Computed values

Calculations on Au(001)/Ni$_{2}$B(112) with r2SCAN+rVV10 yield a separation work of 2.95 J/m2, a min(W$_{sep}$, 2γ_metal) of 2.79 J/m2, a Young contact angle θ$_{Y}$ of 0 ° and an interface distance d$_{int}$ of 1.54 Å.

With HSE06 + SOC, we obtain for Al$_{0.125}$Ga$_{0.875}$As/Ge, strained to Ge (110) a valence band step from Ge to Al$_{0.125}$Ga$_{0.875}$As of -0.673 eV, a calculated E$_{g}$(Al$_{0.125}$Ga$_{0.875}$As) of 1.440 eV and a calculated E$_{g}$(Ge) of 0.716 eV.